Task: estimate the PET-OMat-S+D3(BJ) (machine-learned potential) result for a sheet of W3MoS6Se2 in Cm (1 layer).
Answer: cleaving energy 0.52 J/m^2

Q: What does DFT (LDA) give for a two-dimensional (2D) nanosheet of CdI2-type MnI2 (3 monolayers) (remark: not the ground state)?
A: The cleaving energy is 0.14 J/m^2.

Task: estimate the PBE+D3(BJ) result for a sheet of GeSSe in P3m1 (1 layer).
Answer: cleaving energy 0.36 J/m^2

Task: estimate the PBE+D3(BJ) result for a two-dimensional (2D) nanosheet of Pt1 S2 in P-3m1, trigonal (3 monolayers).
Answer: cleaving energy 0.61 J/m^2

Q: What does PBE+D3(BJ) give for a two-dimensional (2D) nanosheet of S2 Si1 Ta2 in R-3m, rhombohedral (2 monolayers)?
A: The cleaving energy is 0.59 J/m^2.

Task: estimate the vdW-DF-cx result for a two-dimensional (2D) nanosheet of alpha-SnO in P4/nmm, tetragonal (1L nanosheet).
Answer: cleaving energy 0.56 J/m^2

Task: estimate the PBE+D3(BJ) result for a two-dimensional (2D) nanosheet of Bi1 Sb1 Se1 Te2 in P2_1/m, monoclinic (3 monolayers).
Answer: cleaving energy 0.42 J/m^2

Task: estimate the PBE+D3(BJ) result for a two-dimensional (2D) nanosheet of In1 Sc1 Se3 in P3m1, trigonal (2 monolayers).
Answer: cleaving energy 0.53 J/m^2

Task: estimate the MACE-MPA-0+D3(BJ) (machine-learned potential) result for a two-dimensional (2D) nanosheet of Bi2 Te3 in R-3m, rhombohedral (1L nanosheet).
Answer: cleaving energy 0.49 J/m^2

Q: What does optB88-vdW give for a two-dimensional (2D) nanosheet of Pt1 Se4 Sn1 in C2/c, monoclinic (2 monolayers)?
A: The cleaving energy is 0.38 J/m^2.

Task: estimate the PBE+D3(BJ) result for a sheet of PdPtAsI in R3m (2 layers).
Answer: cleaving energy 0.79 J/m^2

Q: What does PET-MAD-S 1.6+D3(BJ) (machine-learned potential) give for a two-dimensional (2D) nanosheet of Hf3 S8 Zr1 in P2/m, monoclinic (2 monolayers)?
A: The cleaving energy is 0.35 J/m^2.

Task: estimate the DFT (LDA) result for a sheet of NiCrO4 in C2/m (2 layers).
Answer: cleaving energy 0.39 J/m^2

Q: What does PBE+D3(BJ) give for a two-dimensional (2D) nanosheet of Bi1 Sb2 Sc1 Te6 in Pm, monoclinic (2 monolayers)?
A: The cleaving energy is 0.48 J/m^2.

Q: What does PET-MAD-S 1.6+D3(BJ) (machine-learned potential) give for a sheet of 3R-MoSe2 in R3m (4 layers)?
A: The cleaving energy is 0.47 J/m^2.

Task: estimate the PBE+D3(BJ) result for a two-dimensional (2D) nanosheet of S1 Se1 Zr1 in P3m1, trigonal (2 monolayers).
Answer: cleaving energy 0.45 J/m^2